First-principles data

We ran r²SCAN+rVV10 on one Pt atom on suspended single-layer 1H-MoTe<sub>2</sub> with two vertically aligned Te vacancies, one per face (remark: not checked against measurements; a trap on the path costs more to leave; leaving the opening costs more) and found that its barrier to pass through the sheet from where it lands is 0.43 eV.
We ran RPBE on r²SCAN+rVV10 geometries on one Pt atom on free-standing monolayer h-BN with a single B vacancy, at 2% biaxial tension (remark: not checked against measurements; leaving the opening costs more) and found that its barrier to pass through the sheet from where it lands is 1.20 eV.
When single Mo atom on freestanding monolayer 1H-MoSe<sub>2</sub> with an O_Se substitutional defect in the upper face is calculated with HSE06+rVV10 on r²SCAN+rVV10 geometries (remark: not checked against measurements; a trap on the path costs more to leave; from below, a trap on the path costs more to leave; assumes that the spin changes freely), the barrier to pass through the sheet from where it lands (from above) is 0.98 eV and the barrier to pass through the sheet from where it lands (from below) is 0.55 eV.
We ran HSE06+rVV10 on r²SCAN+rVV10 geometries on 1T-PtS<sub>2</sub> monolayer, free-standing, with one top-side S point vacancy and one Co atom (remark: not checked against measurements; assumes that the spin changes freely) and found that its barrier to pass through the sheet from where it lands (from above) is 2.25 eV and its barrier to pass through the sheet from where it lands (from below) is 1.93 eV.
When one Au atom on free-standing graphene with a six-atom hole (one ring) whose 6 rim atoms each carry one F is calculated with rev-vdW-DF2 on r²SCAN+rVV10 geometries (remark: not checked against measurements), the barrier to pass through the sheet from where it lands is 1.79 eV.
When Cu adatom on a free-standing 1H-MoTe<sub>2</sub> monolayer containing a single top-layer Te vacancy is calculated with rev-vdW-DF2 on r²SCAN+rVV10 geometries (remark: not checked against measurements; the highest hop lies on one face, not in the crossing), the barrier to pass through the sheet from where it lands (from above) is 2.15 eV and the barrier to pass through the sheet from where it lands (from below) is 0.29 eV.
When single In atom on freestanding pristine monolayer 1H-TaS<sub>2</sub> is calculated with r²SCAN+rVV10 on rev-vdW-DF2 geometries (remark: not checked against measurements; noisy, as this method makes the sheet falsely magnetic), the barrier to pass through the sheet from where it lands is 5.72 eV.
When single Fe atom on unsupported graphene with a six-carbon hole (one ring) functionalized with F, one per rim atom on all 6 rim atoms is calculated with RPBE on r²SCAN+rVV10 geometries (remark: not checked against measurements; a trap on the path costs more to leave; assumes that the spin changes freely), the barrier to pass through the sheet from where it lands is 0.65 eV.
When one Mg atom on free-standing monolayer 1T-SnS2 with two S vacancies, one in each face and as close as they can be is calculated with HSE06+rVV10 on r²SCAN+rVV10 geometries (remark: not checked against measurements; may not be converged; a trap on the path costs more to leave), the barrier to pass through the sheet from where it lands is 1.54 eV.
We ran r²SCAN+rVV10 on one Pd atom on a free-standing graphene monolayer with a divacancy and 4 substitutional N at its rim (remark: not checked against measurements; the atom falls into the opening, which then holds it; a hop in from further out wasn't calculated; leaving the opening costs more) and found that its barrier to pass through the sheet from where it lands is 0.00 eV.
When one Ga atom on a perfect, vacancy-free 1T-ZrS<sub>2</sub> ML sheet (freestanding) is calculated with rev-vdW-DF2 on r²SCAN+rVV10 geometries (remark: not checked against measurements; may not be converged), the barrier to pass through the sheet from where it lands is 4.17 eV.
When Sb adatom on a free-standing 1H-MoSe<sub>2</sub> monolayer containing a single top-layer Se vacancy is calculated with RPBE on r²SCAN+rVV10 geometries (remark: not checked against measurements), the barrier to pass through the sheet from where it lands (from above) is 6.42 eV and the barrier to pass through the sheet from where it lands (from below) is 3.60 eV.
We ran HSE06+rVV10 on r²SCAN+rVV10 geometries on Cr single atom + 21.8° 5/7 tilt GB (B-B bonds) in free-standing h-BN monolayer (remark: not checked against measurements; assumes that the spin changes freely) and found that its barrier to pass through the sheet from where it lands (from above) is 3.46 eV and its barrier to pass through the sheet from where it lands (from below) is 3.30 eV.
When single Ni atom on freestanding 1H-MoS<sub>2</sub> monolayer with two adjacent S column vacancies (four S atoms missing) is calculated with HSE06+rVV10 on r²SCAN+rVV10 geometries (remark: not checked against measurements), the barrier to pass through the sheet from where it lands is 1.59 eV.
We ran rev-vdW-DF2 on r²SCAN+rVV10 geometries on one Na atom on free-standing monolayer 1H-MoS2 with two S vacancies, one in each face and as close as they can be, at 2% biaxial tension (remark: not checked against measurements) and found that its barrier to pass through the sheet from where it lands is 5.02 eV.
We ran RPBE on r²SCAN+rVV10 geometries on single Y atom on freestanding pristine monolayer 1H-MoTe<sub>2</sub> (remark: not checked against measurements; a trap on the path costs more to leave; assumes that the spin changes freely) and found that its barrier to pass through the sheet from where it lands is 1.19 eV.